Computed values

Calculations on O interstitial in an amorphous In-Ga mixed oxide (In:Ga = 3:1 by moles of metal) (site where the 0 charge state forms a peroxide anion, each O coordinated to two In, at 2.12 and 2.24 Å for one O and 2.20 and 2.28 Å for the other) with r²SCAN (remark: a learned potential made the glass; not checked against measurements, and a related check on crystals missed; a single hole may be bound too weakly; one site in one model) yield a correlation energy U of -0.34 eV.
Calculations on the reaction GeH2* → Ge* + H2(g) (elimination from an adsorbed fragment; the group's H leaves with one of its own H atoms) bridging neighbouring atoms of two dimers in one row (Si and Si) on (001)-(2×1) surface of Si, clean away from the reaction site (surface cell area 2.36 nm²) with transition-state theory on HSE06-D3(BJ)//r2SCAN+rVV10 (remark: not checked against measurements; a state with two lone dangling bonds may have a lower, spin-polarized form) yield a base-10 logarithm of the barrier-crossing rate constant in s⁻¹ at 400 °C of 0.6, a base-10 logarithm of the barrier-crossing rate constant in s⁻¹ at 600 °C of 3.6, a base-10 logarithm of the barrier-crossing rate constant in s⁻¹ at 800 °C of 5.5 and a base-10 logarithm of the barrier-crossing rate constant in s⁻¹ at 1000 °C of 6.8.
With r²SCAN, we obtain for the bound vacancy–bromine pair in iridium (Ir) in Fm-3m, cubic (Br in 12-fold Ir coordination) a Br Bader charge of 0.02 e and a V_Bader(Br) of 14.1 Å^3.
Calculations on Pt on C's site in 3C-SiC in F-43m (charge +1, 1 unpaired electron, no free-carrier scattering, 1e20 defects/cm³) with PBEsol (partly with r2SCAN force constants) + T-matrix and Boltzmann transport (remark: the same calculation in r2SCAN missed its lab check on dopants that give free carriers; the defect's scattering is probably a little low; leaves out scattering by the defect's spin or reorientation; from a small supercell, whose images affect the defect strongly; rough, as it relaxed to another structure than r2SCAN's; that move may be an artifact of one k-point; rough, as its distortion may be an artifact of one k-point) yield a κ_lat(200 K) of 165 W/mK, a κ_lat(400 K) of 123 W/mK and a κ_lat(600 K) of 96.0 W/mK.
Calculations on a hafnium atom occupying a zinc lattice site (Hf_Zn) in indium gallium zinc oxide (ZnInGaO4) in R3m, rhombohedral (ordered model, q = +2) with HSE06 (remark: its small supercell probably lowers the symmetry) yield an on-site IFC of Hf (softest axis) of 29.7 eV/Å², an on-site IFC of Hf (intermediate axis) of 33.9 eV/Å² and an on-site IFC of Hf (stiffest axis) of 33.9 eV/Å².
With LAK on r2SCAN geometries, we obtain for an O atom (bonded to 4 In; 3.35 Å from the defect) at interstitial H (charge -1; as a hydroxyl; nearest metals In at 2.9 Å, In at 2.9 Å, In at 2.9 Å, In at 3.0 Å and In at 3.0 Å) in am-In2O3 (remark: such values missed their lab check; a learned potential made the glass; it may ionize in a larger cell; metals trap two of the electrons, and in HSE06 such forms are almost never as stable as charge +1; includes a lasting rearrangement of the glass; the sign means little, as η is near 1) a ¹⁷O quadrupole coupling C_Q (eQV_zz/h) of 2.37 MHz.
With HSE06, we obtain for a silicon vacancy close to the Si(001)/Si3N4 interface (1.1 Å into Si from interface 2, site bonded to 2 N and 2 Si) (remark: one site in one model) a net spin magnetic moment in charge state +1 of 1 μ_B, a minimum N-Si distance across the vacancy (q = +1) of 1.74 Å and a Hirshfeld spin population of the most spin-polarized atom, Si, charge state +1 of 0.51 μ_B.
Calculations on a 4-layer stack of BN in Ab Ca Ac Cb stacking (sites labeled bottom to top, uppercase for anions and lowercase for cations) with r2SCAN+rVV10 (remark: not checked against measurements) yield a layer 1 contribution to the CBM (layers counted from the bottom) of 14 %, a layer 2 contribution to the CBM (layers counted from the bottom) of 36 %, a layer 3 contribution to the CBM (layers counted from the bottom) of 36 % and a layer 4 contribution to the CBM (layers counted from the bottom) of 14 %.
With r²SCAN, we obtain for Ti replacing Cu at the (101)[010] STGB in θ-CuAl2 (lowest-energy site, one solute atom per 0.92 nm²) (remark: a lower structure of the clean boundary exists) a nearest Al neighbour distance from the Ti solute of 2.54 Å, a nearest Cu neighbour distance from the Ti solute of 2.98 Å, a Hirshfeld magnetic moment of the Ti solute of 0.00 μ_B and a Voronoi polyhedral volume of the Ti solute atom of 16.0 Å^3.
With PBE0-D3(BJ)//ωB97X-D3(BJ), we obtain for the gas-phase dissociation BMe(OiPr) → B(OiPr) + CH3 (remark: not checked against measurements) a BDE(0 K) of 2.61 eV.
With ωB97M-V/SMD//B3LYP-D4, we obtain for the second transition state in the aqueous cleavage of the B-O bond of B(OH)2-OPO(OH)2 (a cluster model of borophosphosilicate glass) by HF (3 further explicit waters, etchant at 1 mol/L, associative path; at this point: B-O breaks) a B-O WBO (bond to leaving group) of 0.23, a net atomic charge of the boron centre from intrinsic atomic orbitals of 1.02 e and a leaving O atom charge (IAO) of -0.99 e.
With r²SCAN, we obtain for interstitial N in monoclinic HfO2 in P21/c (net spin 0 μB at charge +1 and 1 μB at charge 0, in a metastable form at charge 0) (remark: one vibration describes it poorly; such values missed their lab check) a SHR in charge state +1, from the geometry of charge state 0 of 34, an effective mode energy in charge state +1, one-dimensional +1/0 configuration coordinate of 41 meV and an effective mode energy in charge state 0, one-dimensional +1/0 configuration coordinate of 31 meV.